Computed values

According to HSE06 on r2SCAN geometries, heavily tin-doped silicon (Fd-3m, 3.12% of sites substituted, 1.5×10²¹ cm⁻³) (periodic dopants in the neutral charge state, lattice vectors of the r2SCAN-relaxed undoped host, spin-orbit effects omitted) (remark: not checked against measurements) has a number of free charge carriers in the host bands per impurity atom of 0.00, a theoretical E$_{g}$ (undoped host) of 1.142 eV and a theoretical E$_{g}$ between filled and empty bands (doped supercell, sampled k-points) of 1.072 eV.
According to r2SCAN on r2SCAN+rVV10 geometries, a surface Ir atom (bonded to 9 Ir, and to O of the adsorbate; level with the adsorbate-free surface's top heavy atom; one of 2 alike) beside intact adsorbed CF3COOH on uncovered (111) face of iridium (surface coverage 0.98 nm⁻²) has a ground-state q$_{Bader}$(Ir) of 0.14 e, a Bader charge on core-ionised Ir, counting the hole's positive charge of -0.03 e and a range of initial-state Ir 4f7/2 core-level shifts among like atoms (max − min) of 0.08 eV.